First-principles data

transition-state theory on RPBE with r2SCAN+rVV10's prefactor gives Bi/Ag(100) (single adatom) (remark: the same calculation in r2SCAN+rVV10 missed its lab check on barriers) a Γ_hop per path in the easiest direction at 25 °C of 79 s⁻¹, a Γ_hop per path in the easiest direction at 100 °C of 9300 s⁻¹, a Γ_hop per path in the easiest direction at 250 °C of 2.1e+06 s⁻¹ and a Γ_hop per path in the easiest direction at 400 °C of 4.4e+07 s⁻¹.
DFT-HSE06 gives Ir on the Ga site in zinc-blende GaP (minimum-energy configuration at every charge state) (remark: the spin is unsure; not checked against measurements) a ΔE^f (q = 0, hydrostatic, ΔV/V0 = -1.5%) of -45 meV, a ΔE^f (q = 0, hydrostatic, ΔV/V0 = +1.5%) of 44 meV, a ΔEf at -2% biaxial strain in the (001) plane, lowest-energy defect orientation, q = 0 of -224 meV, a ΔEf at +2% biaxial strain in the (001) plane, lowest-energy defect orientation, q = 0 of -90 meV, an E_form(ε = -1%) − E_form(ε = 0), uniaxial σ ∥ [110], q = 0, lowest-energy orientation of -47 meV and an E_form(ε = +1%) − E_form(ε = 0), uniaxial σ ∥ [110], q = 0, lowest-energy orientation of -89 meV.
r2SCAN+rVV10 gives the reaction Ga(SCH3)2* + F* → Ga vacancy + GaF(SCH3)2(g) at a top Ga atom (originally bonded to 5 F) on fivefold-coordinated site on GaF3(01-12) (lateral cell area of 2.01 nm²) (remark: not checked against measurements; a state may be metastable) an etch product desorption energy of 4.64 eV.
DFT-r2SCAN predicts that the B-H pair (B_N–H_i) in h-BN (at the measured lattice, charge 0, Cs symmetry, local vibrational mode: the only one, mainly a stretch of B-H) has a vibrational frequency in the harmonic approximation of 2355 cm^-1, a harmonic wavenumber with deuterium substituted for the hydrogen atom of the defect of 1744 cm^-1 and a harmonic LVM frequency for ¹⁰B instead of ¹¹B at the defect B site of 2364 cm^-1.
r2SCAN+rVV10 predicts that the etch step HF(g) → F (on 1 La) + H (on 1 OH), with the surface's La-O parted (HF splitting its H-F bond, starting over La and O) on hydroxylated hexagonal La2O3(0001), with 10.0 OH per nm² (1.20 nm² cell) (remark: the surface has many forms, and lower ones may exist; the surface is metastable, as it has a lower form; charges from the smooth valence density) has an overall Bader (AIM) charge on the atoms of gas-phase origin with the products adsorbed on the surface of -0.13 e.
LAK on r2SCAN geometries predicts that 3C-SiC (F-43m) with Mg on 1.56% of the C sites (7.6×10²⁰ cm⁻³) (periodic array of neutral dopants, at the undoped r2SCAN lattice, site symmetry 3m, no spin-orbit coupling) (remark: not checked against measurements; another form is close in energy, and other methods may prefer it; other states lie between the host-like edges) has a calculated doping-induced band gap change between the host-like band edges of 0.053 eV.
DFT-HSE06 gives N on O's site next to Y on Zr's site in monoclinic ZrO2 in P21/c (charge +3, spin 1/2, on the O site with 3 Zr at a mean 2.09 Å, about C1 symmetry, nucleus: Zr with 7 O at 2.02 to 2.31 Å and 1 N at 2.62 Å, 2.62 Å from the atom with the most spin) a ⁹¹Zr quadrupole coupling constant CQ of 50.9 MHz, an asymmetry parameter η of 0.51, a spin-up minus spin-down electron count in the atom's Voronoi cell of 0.000 electrons, a s contribution to the site's PAW-sphere spin magnetisation of 0.001 electrons and a d-projected spin magnetization within the atom's PAW sphere of -0.001 electrons.
r2SCAN on r2SCAN+rVV10 geometries predicts that a surface Cu atom (bonded to 8 Cu, and to O of the adsorbate; 0.1 Å above the adsorbate-free surface's top heavy atom; one of 4 alike) beside intact adsorbed O2 on clean Cu(100) (θ = 0.99 nm⁻²) has a Bader atomic charge q(Cu) in the electronic ground state of 0.23 e and a Bader charge of Cu with the core hole (hole charge included) of 0.71 e.
DFT-HSE06 gives V_O with added F near the a-HfO2/a-SiO2 interface (at a depth of 1.5 Å in amorphous SiO2 from interface 1) (remark: one site in one model; a metastable level; this method missed its lab check) a (+1/0) charge transition level above the VBM of amorphous HfO2 of 4.85 eV and a (0/-1) charge transition level above the VBM of amorphous HfO2 of 4.66 eV.
RPBE gives the C-N pair (C_Ge–N_Ge) in diamond-cubic Ge in Fd-3m (at the measured lattice, charge -3, C1 symmetry, local vibrational mode: the 2nd highest of 5, an asymmetric Ge-C-Ge stretch) a harmonic wavenumber for a supercell of 64 lattice sites with single-k-point sampling of 582 cm^-1.
DD-PBE0 on HSE06 geometries predicts that Ag on the Si site in beta-Si3N4 (spin-1/2 center with charge -2, near-Cs symmetry) has a combined contribution of all silver atoms to the net spin magnetisation of 0.42 electrons, a combined contribution of all nitrogen atoms to the net spin magnetisation of 0.54 electrons and a combined contribution of all silicon atoms to the net spin magnetisation of 0.03 electrons.
DD-RSH-CAM gives interstitial Si in ordered Ga0.25Al0.75P in P-43m (ordered alloy) (remark: a lower state may be missing; the guest may have taken a host atom's site; a further charge may be stable; this method missed its lab check) a maximum stable charge state of 4 e.
rev-vdW-DF2 gives the band of the rock of CH3 bonded to N (mixed with the umbrella of CH3 bonded to Si; the highest in wavenumber of 3 such; one mode per cell) at the reacting site after the step SiMe3* → SiMe2* + Me* (earlier: SiMe3(NMe2) dissociates at its bond to NMe2) on clean Al(111) (lateral cell size 1.1 nm²) (remark: such values missed their lab check in r2SCAN+rVV10; the product may have lower forms) a vibrational frequency in the harmonic approximation of 1190 cm^-1.
DFT-r2SCAN gives the Al-F pair (Al_Si–F_i) in α-quartz SiO2 (M_tot = 0 μ_B at q = 0, M_tot = 1 μ_B at q = -1) (remark: the same atoms are lower as another defect; a lower electronic state was found; such energies were too low in their lab check) a vertical transition energy for radiative electron capture, initial charge state 0 of 0.96 eV and an E_abs for hole photoemission to the valence band from q = 0 (vertical) of 5.64 eV.
HSE06 on r2SCAN geometries gives an O atom (bonded to 1 Ga and 2 Zn; 3.95 Å from the defect) at an O vacancy holding one H (charge +1; as H on metal; the missing O was bonded to 1 Ga and 3 Zn; nearest metals Ga at 1.7 Å, Zn at 2.0 Å, Zn at 2.1 Å, Zn at 2.6 Å and Zn at 3.4 Å) in amorphous 1:3:6 indium-gallium-zinc oxide (remark: such values missed their lab check; a learned potential made the glass) a ¹⁷O C_Q of 5.50 MHz.
DFT-r2SCAN gives an In atom (bonded to 5 O; to 6 O without the defect; 3.45 Å from the defect) at an O vacancy holding one H (charge -1; as H on metal; the missing O was bonded to 2 In and 1 Ga; nearest metals Ga at 1.8 Å, In at 2.0 Å, In at 2.4 Å, In at 3.4 Å and In at 3.5 Å) in non-crystalline In-Ga oxide of metal composition In:Ga = 2:1 (remark: not checked against measurements; a learned potential made the glass; it may ionize in a larger cell; metals trap two of the electrons, and in HSE06 such forms are almost never as stable as charge +1; includes a lasting rearrangement of the glass; without the cell's charged background, about 0.2 eV higher per unit of positive charge; with the core hole its sign may differ) an In 1s BE shift (initial state only) vs. mean In BE of the defect-free film of 0.16 eV and an In 1s binding energy shift in the initial-state approximation, relative to the same atom without the defect of 0.39 eV.